We ran DFT-PBEsol on a neutral Bi-on-Mg antisite (10-fold site) in Mg6AuBi2 [P-62m] (27-atom cell, from the pure elements) and found that its energy of formation is 1.1 eV. We ran BEEF-vdW on a neutral In monovacancy (V_In) (6-fold site) in monoclinic BaIn4Sb2 [C2/m] (28-atom cell, from the pure elements) (remark: doubtful: it includes the strain energy of another functional's geometry) and found that its energy of formation is -0.1 eV. We ran r2SCAN+D3(BJ) on a neutral Nb interstitial in NbSeBr3 [P2/c] (40-atom cell, from the pure elements) and found that its energy of formation is 0.4 eV. When a neutral Ba vacancy in BaSrGe2 [Pmc21] (32-atom cell, from the pure elements) is calculated with r2SCAN+SOC (remark: doubtful: it includes the strain energy of another functional's geometry), the energy of formation is 2.1 eV. When a neutral La antisite on the Ag site (La_Ag) in tetragonal La2RhAgBi4 [P-4m2] (32-atom cell, from the pure elements) is calculated with PET-MAD-S 1.6 (machine-learned potential) (remark: doubtful: the cell's symmetry or starting geometry may have kept it from a lower structure), the energy of formation is -0.6 eV. When a neutral Te vacancy (site 4 of 6) in Cd2ZnTe3 [Pm] (24-atom cell, from the pure elements) is calculated with TM (remark: doubtful: it includes the strain energy of another functional's geometry), the energy of formation is 2.7 eV. We ran DFT-HSE06 on a neutral Ta antisite on the Al site (Ta_Al) in tetragonal TaPd6Al [P4/mmm] (32-atom cell, from the pure elements) (remark: doubtful: it includes the strain energy of another functional's geometry) and found that its energy of formation is 2.0 eV. We ran TM on a neutral W monovacancy (V_W) (next to 2 Ge and 8 Si) in monoclinic W2GeSi3 [P21/m] (24-atom cell, from the pure elements) (remark: doubtful: it includes the strain energy of another functional's geometry) and found that its energy of formation is 3.2 eV. We ran r2SCAN+rVV10 on a neutral Mo interstitial in WMo2VTe8 [P-6m2] (36-atom cell, from the pure elements) and found that its energy of formation is 1.6 eV. When a neutral Hf monovacancy (V_Hf) in tetragonal Hf4NbN5 [I4/m] (30-atom cell, from the pure elements) is calculated with SevenNet-0 (machine-learned potential), the energy of formation is 1.9 eV. When a neutral Fe monovacancy (V_Fe) in tetragonal Ba3Fe2O5Te [P4/mmm] (33-atom cell, from the pure elements) is calculated with r2SCAN+rVV10 (remark: not the ground state; doubtful: it includes the strain energy of another functional's geometry), the energy of formation is 2.0 eV. We ran mBEEF on a neutral F interstitial defect (F_i) in double perovskite Ca2FeOsO6 [P21/c] (40-atom cell, from the pure elements) (remark: doubtful: it includes the strain energy of another functional's geometry) and found that its energy of formation is 0.1 eV.